When InSnAu$_4$ (Cmmm) is calculated with DFT-PBEsol (remark: without LO-TO splitting), the top zone-centre optical mode is 150 cm⁻¹.

When Mg$_2$KCsSb$_2$ (P4mm) is calculated with DFT-PBEsol, the Debye temperature from elastic constants is 181.5 K.

We ran DFT-PBEsol on AuCsO$_2$ (C2/m) and found that its heat of formation is -0.75 eV per atom.

We ran PET-MAD-S 1.6 (machine-learned potential) on Al$_3$CuTi$_2$W$_2$ (P4mm) and found that its heat of formation is -0.04 eV per atom.

We ran PET-MAD-S 1.6 (machine-learned potential) on La2TaNbS8 (C2) and found that its Hill-averaged shear modulus G$_H$ is 27.46 GPa, its Hill-averaged Young's modulus is 72.78 GPa, its highest Γ-point phonon frequency of the simulation cell is 429.5 cm⁻¹, its Hill-averaged Poisson ratio is 0.325, its speed of sound (longitudinal, polycrystalline) is 4.726 km/s and its polycrystalline shear wave velocity is 2.405 km/s.

When HfK$_2$F$_4$Cl$_2$ (C2/m) is calculated with DFT-HSE06 (remark: doubtful: it includes the strain energy of another functional's geometry), the heat of formation is -3.08 eV per atom.

We ran DFT-r2SCAN on CsI$_2$In (C2/c) and found that its average distance between Cs and its 6 nearest neighbours is 3.838 Å.

We ran DFT (LDA) on SrCa2AuN (P4/mmm) and found that its electronic density of states near the Fermi level (within about 0.2 eV) is 0.526 states/eV per atom.

We ran rVV10 on Bi3SbSe6 (Pm) and found that its Hill-averaged shear modulus G$_H$ is 21.49 GPa, its Hill-averaged Young's modulus is 54.12 GPa, its highest Γ-point phonon frequency of the simulation cell is 176.5 cm⁻¹, its mixing enthalpy with respect to R$\bar{3}$m Bi$_2$Se$_3$ and R$\bar{3}$m Sb$_2$Se$_3$ is 0.768 meV/atom and its Hill-averaged Poisson ratio is 0.259.

When Mg$_5$CaP$_4$ (P$\bar{3}$m1) (+1.6% equibiaxial strain in (0001)) is calculated with PBEsol+D3, the computed energy gap is 0.93 eV.

We ran DFT-HSE06 on alpha-SnS (Pnma) (+3% equibiaxial strain in (001)) and found that its computed direct band gap is 1.817 eV, its E(ε) − E(0) is 4.944 meV/atom and its avg. in-plane stress (+ = tension) is 1.006 GPa. In experiments on unstrained SnS (orthorhombic, Pnma), the smallest direct gap is 1.3 eV.

When TiWNbC$_3$ (P3m1) (keeping the NbWSiC$_3$ lattice) is calculated with PET-MAD-S 1.6 (machine-learned potential), the lowest optical phonon frequency at Γ (imaginary shown as negative) is 87.08 cm⁻¹.